OFR2 predicts that MgCdPt4Ga2 [Cmmm] (remark: doubtful: the cell and its end members may not have kept one structure) has a ΔH_mix relative to MgPt2Ga (I4/mmm) and CdPt2Ga (I4/mmm) of 4.653 meV atom⁻¹.